Simulation summary

crystal, system, method, remark, result
gaseous Zn(NHMe)2, name: bis(methylamido)zinc, ωB97M-V//ωB97X-D3(BJ), the ion is at best metastable, proportion of Zn 4s character in the extra electron's orbital in the optimised anion structure 44 %; proportion of N 2p character in the extra electron's orbital in the optimised anion structure 12 %; proportion of N 2s character in the extra electron's orbital in the optimised anion structure 6 %; fraction of the relaxed anion's excess-electron orbital outside the occupied free-atom shells 34 %; RMS radius of the excess-electron orbital in the relaxed anion 2.4 angstrom
gaseous ZnEt(NMe2), name: (dimethylamido)(ethyl)zinc, ωB97M-V//ωB97X-D3(BJ), the ion is at best metastable, proportion of Zn 4s character in the extra electron's orbital in the optimised anion structure 40 %; proportion of C 2p character in the extra electron's orbital in the optimised anion structure 10 %; proportion of C 2s character in the extra electron's orbital in the optimised anion structure 5 %; fraction of the relaxed anion's excess-electron orbital outside the occupied free-atom shells 38 %; RMS radius of the excess-electron orbital in the relaxed anion 2.5 angstrom
gaseous ZnCl(OAc), name: (acetato)chlorozinc, ωB97M-V//ωB97X-D3(BJ), -, proportion of Zn 4s character in the extra electron's orbital in the optimised anion structure 58 %; proportion of Cl 3p character in the extra electron's orbital in the optimised anion structure 11 %; proportion of O 2p character in the extra electron's orbital in the optimised anion structure 8 %; fraction of the relaxed anion's excess-electron orbital outside the occupied free-atom shells 20 %; RMS radius of the excess-electron orbital in the relaxed anion 2.0 angstrom
gaseous ZnMe(OiPr), name: isopropoxo(methyl)zinc, ωB97M-V//ωB97X-D3(BJ), the ion is at best metastable, proportion of Zn 4s character in the extra electron's orbital in the optimised anion structure 45 %; proportion of C 2p character in the extra electron's orbital in the optimised anion structure 12 %; proportion of C 2s character in the extra electron's orbital in the optimised anion structure 5 %; fraction of the relaxed anion's excess-electron orbital outside the occupied free-atom shells 32 %; RMS radius of the excess-electron orbital in the relaxed anion 2.4 angstrom
gaseous ZnMe(hmds), name: (bis(trimethylsilyl)amido)(methyl)zinc, ωB97M-V//ωB97X-D3(BJ), the ion is at best metastable, proportion of Zn 4s character in the extra electron's orbital in the optimised anion structure 43 %; proportion of C 2p character in the extra electron's orbital in the optimised anion structure 11 %; proportion of C 2s character in the extra electron's orbital in the optimised anion structure 5 %; proportion of N 2p character in the extra electron's orbital in the optimised anion structure 5 %; fraction of the relaxed anion's excess-electron orbital outside the occupied free-atom shells 30 %; RMS radius of the excess-electron orbital in the relaxed anion 2.4 angstrom
gaseous Zn(NHMe), name: (methylamido)zinc, ωB97M-V//ωB97X-D3(BJ), -, proportion of Zn 4s character in the extra electron's orbital in the optimised anion structure 67 %; proportion of N 2p character in the extra electron's orbital in the optimised anion structure 11 %; proportion of N 2s character in the extra electron's orbital in the optimised anion structure 7 %; fraction of the relaxed anion's excess-electron orbital outside the occupied free-atom shells 12 %; RMS radius of the excess-electron orbital in the relaxed anion 2.1 angstrom